First-principles data

Task: estimate the r2SCAN result for Hf4Zr2In3N3 in C2/c.
Answer: DOS at E_F with SOC 0.35 per eV per atom